DFT results

At the r2SCAN on r2SCAN+rVV10 geometries level, one He atom in glassy HfSiO$_{4}$ (single-cell bottleneck in a ring containing 2 hafnium, 3 silicon and 5 oxygen atoms, center-to-nearest-atom distance 2.28 Å in the pristine glass, closest approach 2.39 Å between He and O) (remark: not checked against measurements; a learned potential made the glass) shows a barrier to permeation (highest point of the easiest path through the glass, relative to the free gas) of 0.29 eV and a barrier to diffusion (highest point of the easiest path through the glass, relative to the lowest site) of 0.29 eV.

At the r2SCAN on r2SCAN+rVV10 geometries level, one H2 molecule in phosphosilicate glass with one P to eight Si (modelled as Si32P4O74) (at one cell's bottleneck, in a ring of 9 Si, 2 P and 11 O atoms, centred 1.42 Å from the nearest atom of the undisturbed glass, closest contact H to O 1.98 Å) (remark: not checked against measurements; the glass is a bond-switching model) shows a barrier to permeation (highest point of the easiest path through the glass, relative to the free gas) of 0.60 eV and a barrier to diffusion (highest point of the easiest path through the glass, relative to the lowest site) of 0.64 eV.

According to r2SCAN+rVV10, one CO2 molecule in hydrogenated amorphous silicon carbide (a-SiC:H, 42 at.% H, Si$_{40}$C$_{44}$H$_{60}$ cell) (at the bottleneck of one simulation cell, centered 1.45 Å from the nearest atom of the unperturbed glass, shortest guest–host contact O···H 2.07 Å) (remark: not checked against measurements; the glass is a bond-switching model; for the intact gas, which may also react with the glass; the barrier is only a lower bound for its path) has a barrier to permeation (highest point of the easiest path through the glass, relative to the free gas) of 1.73 eV, a barrier to diffusion (highest point of the easiest path through the glass, relative to the lowest site) of 2.17 eV and a zero-point correction to the barrier to permeation of 0.04 eV.

According to rev-vdW-DF2 on r2SCAN+rVV10 geometries, one CH4 molecule in organosilicate glass (SiCOH) with one methyl group to each Si (modelled as Si22C22O33H66) (at one cell's bottleneck, centred 1.76 Å from the nearest atom of the undisturbed glass, closest contact H to H 2.08 Å) (remark: not checked against measurements; the glass is a bond-switching model; the gas only turns or shifts at the saddle; a lower path may be missing; the top is approximate, as no saddle converged) has a barrier to permeation (highest point of the easiest path through the glass, relative to the free gas) of 0.61 eV and a barrier to diffusion (highest point of the easiest path through the glass, relative to the lowest site) of 0.84 eV.

According to r2SCAN on r2SCAN+rVV10 geometries, one CO molecule in hydrogenated amorphous silicon nitride (SiN:H) with 20% H (modelled as Si44N62H26) (at one cell's bottleneck, in a ring of 9 Si and 9 N atoms, centred 1.26 Å from the nearest atom of the undisturbed glass, closest contact O to H 2.07 Å) (remark: not checked against measurements; the glass is a bond-switching model; for the intact gas, which may also react with the glass) has a barrier to permeation (highest point of the easiest path through the glass, relative to the free gas) of 2.14 eV and a barrier to diffusion (highest point of the easiest path through the glass, relative to the lowest site) of 1.87 eV.

According to PBE0-D3(BJ) on r2SCAN+rVV10 geometries, one Ne atom in glassy HfO$_{2}$ (diffusion bottleneck of a single cell, in an Hf5O5 ring, centered 0.82 Å from the closest atom of the guest-free glass, closest contact d(Ne–O) = 2.18 Å) (remark: not checked against measurements; a learned potential made the glass; bonds of the glass change) has a barrier to permeation (highest point of the easiest path through the glass, relative to the free gas) of 2.15 eV and a barrier to diffusion (highest point of the easiest path through the glass, relative to the lowest site) of 1.67 eV.

According to r2SCAN on r2SCAN+rVV10 geometries, one HF molecule in amorphous Si$_{42}$C$_{10}$O$_{64}$ cell representing H-free SiOC with 9 at.% C (diffusion bottleneck of a single cell, in an Si7O7 ring, centered 2.3 Å from the closest atom of the guest-free glass, closest contact d(H–O) = 1.57 Å) (remark: not checked against measurements; the glass is a bond-switching model; for the intact gas, which may also react with the glass) has a barrier to permeation (highest point of the easiest path through the glass, relative to the free gas) of 0.09 eV and a barrier to diffusion (highest point of the easiest path through the glass, relative to the lowest site) of 0.47 eV.

According to r2SCAN+rVV10, one N2 molecule in glassy ZrO$_{2}$ (diffusion bottleneck of a single cell, in an Zr5O5 ring, centered 1.2 Å from the closest atom of the guest-free glass, closest contact d(N–O) = 2.21 Å) (remark: not checked against measurements; a learned potential made the glass; bonds of the glass change; for the intact gas, which may also react with the glass) has a barrier to permeation (highest point of the easiest path through the glass, relative to the free gas) of 4.82 eV, a barrier to diffusion (highest point of the easiest path through the glass, relative to the lowest site) of 3.86 eV and a zero-point correction to the barrier to permeation of 0.07 eV.

According to PBE0-D3(BJ) on r2SCAN+rVV10 geometries, one N2 molecule in amorphous SiO2 of low density (at one cell's bottleneck, in a ring of 8 Si and 8 O atoms, centred 2.76 Å from the nearest atom of the undisturbed glass, closest contact N to O 2.84 Å) (remark: not checked against measurements; the glass is a bond-switching model; one of the path's saddles is unconfirmed, so the barrier may be too low; the top is approximate, as no saddle converged) has a barrier to permeation (highest point of the easiest path through the glass, relative to the free gas) of -0.08 eV and a barrier to diffusion (highest point of the easiest path through the glass, relative to the lowest site) of 0.22 eV.

According to r2SCAN on r2SCAN+rVV10 geometries, one He atom in glassy Nb$_{2}$O$_{5}$ (diffusion bottleneck of a single cell, in an Nb5O5 ring, centered 2.15 Å from the closest atom of the guest-free glass, closest contact d(He–O) = 2.26 Å) (remark: not checked against measurements; a learned potential made the glass) has a barrier to permeation (highest point of the easiest path through the glass, relative to the free gas) of 0.39 eV and a barrier to diffusion (highest point of the easiest path through the glass, relative to the lowest site) of 0.36 eV.

At the r2SCAN+rVV10 level, one Xe atom in organosilica glass (SiCOH) with Si:CH3 = 3:2 (model composition Si$_{27}$C$_{18}$O$_{45}$H$_{54}$) (at the bottleneck of one simulation cell, centered 1.54 Å from the nearest atom of the unperturbed glass, shortest guest–host contact Xe···H 2.90 Å) (remark: not checked against measurements; the glass is a bond-switching model) shows a barrier to permeation (highest point of the easiest path through the glass, relative to the free gas) of 0.92 eV, a barrier to diffusion (highest point of the easiest path through the glass, relative to the lowest site) of 0.98 eV and a zero-point correction to the barrier to permeation of 0.01 eV.

At the PBE0-D3(BJ) on r2SCAN+rVV10 geometries level, one H2O molecule in glassy Si$_{2}$N$_{2}$O (single-cell bottleneck in a ring containing 7 silicon, 6 nitrogen and 1 oxygen atoms, center-to-nearest-atom distance 0.96 Å in the pristine glass, closest approach 1.38 Å between H and O) (remark: not checked against measurements; a learned potential made the glass; for the intact gas, which may also react with the glass) shows a barrier to permeation (highest point of the easiest path through the glass, relative to the free gas) of 2.67 eV and a barrier to diffusion (highest point of the easiest path through the glass, relative to the lowest site) of 3.06 eV.